Computed values

compound & space group & case & method & remark & result \\
\hline
Si$_2$N$_2$O & Cmc2$_1$, No. 36 & Zn dopant on a Si site, charge -1, spin 1/2, about C1 symmetry, nucleus: O with 2 Si at 1.62 to 1.63 Å, 2.66 Å from the atom with the most spin & PBEsol on HSE06 geometries & - & isotropic ¹⁷O hyperfine coupling a -7.18 MHz; axial ¹⁷O hyperfine coupling b (A∥ = a + 2b) -3.88 MHz; quadrupole coupling eQVzz/h of ¹⁷O -4.75 MHz; net spin on the atom (in its Voronoi cell) 0.022 electrons \\
θ-Al$_2$O$_3$ & C2/m, No. 12 & N dopant on an O site, charge +2, spin 1/2, on the O site with 3 Al at a mean 1.83 Å, about C1 symmetry, nucleus: O with 3 Al at 1.73 to 1.87 Å, 2.7 Å from the atom with the most spin & r²SCAN on HSE06 geometries & in a test radical the isotropic part was over 25% off the all-electron value & isotropic ¹⁷O hyperfine coupling a -8.16 MHz; axial ¹⁷O hyperfine coupling b (A∥ = a + 2b) -4.86 MHz \\
quartz (SiO$_2$) & P3$_2$21, No. 154 & Cu interstitial, charge +2, spin 1/2, about C1 symmetry, nucleus: O with 2 Si at 1.63 to 1.67 Å, 2.4 Å from the atom with the most spin & r²SCAN on HSE06 geometries & in a test radical the isotropic part was over 25% off the all-electron value & isotropic ¹⁷O hyperfine coupling a -14.3 MHz; axial ¹⁷O hyperfine coupling b (A∥ = a + 2b) -4.05 MHz \\
HfZrO$_4$ & Pc, No. 7 & Cu dopant on a Hf site, polar orthorhombic phase, Hf and Zr in alternate (001) planes, charge +1, spin 2, about C1 symmetry, nucleus: O with 1 Cu at 1.95 Å, 1 Hf at 2.13 Å and 2 Zr at 2.15 to 2.28 Å, 1.95 Å from the atom with the most spin & DFT-HSE06 & this charge is never the stable one; a lower, rearranged state exists & isotropic ¹⁷O hyperfine coupling a -14.3 MHz; axial ¹⁷O hyperfine coupling b (A∥ = a + 2b) -9.09 MHz; quadrupole coupling eQVzz/h of ¹⁷O -3.72 MHz; field-gradient asymmetry η 0.35; net spin on the atom (in its Voronoi cell) 0.213 electrons; net s spin on the atom (in its PAW sphere) 0.008 electrons \\
bixbyite In2O3 & Ia-3 & Cu on In's site, charge +1, spin 3/2, on the In site with 6 O at a mean 2.18 Å, about C1 symmetry, nucleus: O with 1 Cu at 2.07 Å and 3 In at 2.18 to 2.26 Å, 2.07 Å from the atom with the most spin & r²SCAN on HSE06 geometries & the ground state is unsure; in a test radical the isotropic part was over 25% off the all-electron value & isotropic ¹⁷O hyperfine coupling a -19.4 MHz; axial ¹⁷O hyperfine coupling b (A∥ = a + 2b) -8.08 MHz \\
tetragonal SrTiO$_3$ & - & Ti-site vacancy, charge -3, spin 1/2, about C1 symmetry, nucleus: O with 1 Ti at 1.94 Å and 4 Sr at 2.44 to 3.05 Å, with the most spin & DD-PBE0 on HSE06 geometries & this charge is never the stable one; some of the distortion may be the host's own & isotropic ¹⁷O hyperfine coupling a -28.5 MHz; axial ¹⁷O hyperfine coupling b (A∥ = a + 2b) -104 MHz; quadrupole coupling eQVzz/h of ¹⁷O -12.0 MHz; net spin on the atom (in its Voronoi cell) 0.684 electrons \\
monoclinic HfO$_2$ & - & Sc dopant on a Hf site, charge 0, spin 1/2, about C1 symmetry, nucleus: O with 2 Hf at 2.14 to 2.23 Å and 1 Sc at 2.19 Å, with the most spin & DFT-HSE06 & a lower, rearranged state exists & isotropic ¹⁷O hyperfine coupling a -44.4 MHz; axial ¹⁷O hyperfine coupling b (A∥ = a + 2b) -122 MHz; quadrupole coupling eQVzz/h of ¹⁷O -14.4 MHz; field-gradient asymmetry η 0.09; net spin on the atom (in its Voronoi cell) 0.825 electrons; net s spin on the atom (in its PAW sphere) 0.012 electrons \\
cassiterite (SnO$_2$) & - & Sn-site vacancy, charge -2, spin 1, about Ci symmetry, nucleus: O with 3 Sn at 2.07 to 2.08 Å, 2.63 Å from the atom with the most spin, mean of 2 alike & r²SCAN on HSE06 geometries & this charge is never the stable one; in a test radical the isotropic part was over 25% off the all-electron value & isotropic ¹⁷O hyperfine coupling a -7.59 MHz; axial ¹⁷O hyperfine coupling b (A∥ = a + 2b) -7.09 MHz \\
wurtzite ZnO & P63mc & N on O's site next to interstitial H, charge +1, spin 1/2, about Cs symmetry, nucleus: O with 4 Zn at 1.91 to 2.00 Å, 3.23 Å from the atom with the most spin, mean of 2 alike & DFT-HSE06 & - & isotropic ¹⁷O hyperfine coupling a -2.65 MHz; axial ¹⁷O hyperfine coupling b (A∥ = a + 2b) -4.19 MHz; quadrupole coupling eQVzz/h of ¹⁷O -0.91 MHz; field-gradient asymmetry η 0.48; net spin on the atom (in its Voronoi cell) 0.022 electrons; net p spin on the atom (in its PAW sphere) 0.020 electrons \\
rutile TiO2 & P42/mnm & Al on Ti's site, charge +1, spin 1, about Cs symmetry, nucleus: O with 1 Al at 1.95 Å and 2 Ti at 2.15 Å, with the most spin, mean of 2 alike & PBEsol on HSE06 geometries & - & isotropic ¹⁷O hyperfine coupling a -11.9 MHz; axial ¹⁷O hyperfine coupling b (A∥ = a + 2b) -45.3 MHz; quadrupole coupling eQVzz/h of ¹⁷O -8.69 MHz; net spin on the atom (in its Voronoi cell) 0.620 electrons \\
monoclinic ZrO2 & P21/c & interstitial C, charge +3, spin 1/2, about C1 symmetry, nucleus: O with 4 Zr at 2.10 to 2.32 Å, 2.48 Å from the atom with the most spin & DD-PBE0 on HSE06 geometries & this charge is never the stable one & isotropic ¹⁷O hyperfine coupling a -18.6 MHz; axial ¹⁷O hyperfine coupling b (A∥ = a + 2b) -5.83 MHz; quadrupole coupling eQVzz/h of ¹⁷O -1.25 MHz; net spin on the atom (in its Voronoi cell) 0.040 electrons \\
β-Ga$_2$O$_3$ & C2/m, No. 12 & As dopant on an O site, charge 0, spin 1/2, on the O site with 3 Ga at a mean 1.91 Å, about Cs symmetry, nucleus: O with 3 Ga at 1.84 to 1.96 Å, 3.2 Å from the atom with the most spin, mean of 2 alike & DD-PBE0 on HSE06 geometries & this charge is never the stable one & isotropic ¹⁷O hyperfine coupling a -21.9 MHz; axial ¹⁷O hyperfine coupling b (A∥ = a + 2b) -4.08 MHz; quadrupole coupling eQVzz/h of ¹⁷O 6.69 MHz; net spin on the atom (in its Voronoi cell) 0.030 electrons \\
rutile GeO$_2$ & P4$_2$/mnm, No. 136 & complex of a Ge-site vacancy and the H interstitial, charge -2, spin 1/2, about Cs symmetry, nucleus: O with 2 Ge at 1.78 Å, 2.79 Å from the atom with the most spin, mean of 2 alike & r²SCAN on HSE06 geometries & in a test radical the isotropic part was over 25% off the all-electron value & isotropic ¹⁷O hyperfine coupling a -9.33 MHz; axial ¹⁷O hyperfine coupling b (A∥ = a + 2b) -5.94 MHz \\
InGaZnO$_4$ & P2/m, No. 10 & Fe dopant on a Ga site, Ga and Zn ordered in rows, charge +1, spin 2, about Cs symmetry, nucleus: O with 1 Fe at 1.81 Å and 3 In at 2.33 to 2.34 Å, 1.81 Å from the atom with the most spin & PBEsol on HSE06 geometries & - & isotropic ¹⁷O hyperfine coupling a -2.98 MHz; axial ¹⁷O hyperfine coupling b (A∥ = a + 2b) 4.20 MHz; quadrupole coupling eQVzz/h of ¹⁷O -4.15 MHz; net spin on the atom (in its Voronoi cell) 0.098 electrons \\
HfSiO$_4$ & I4$_1$/amd, No. 141 & Si-site vacancy, charge -1, spin 1/2, about C1 symmetry, nucleus: O with 2 Hf at 1.95 to 1.96 Å, 2.49 Å from the atom with the most spin & PBEsol on HSE06 geometries & - & isotropic ¹⁷O hyperfine coupling a -20.9 MHz; axial ¹⁷O hyperfine coupling b (A∥ = a + 2b) -8.26 MHz; net spin on the atom (in its Voronoi cell) 0.052 electrons \\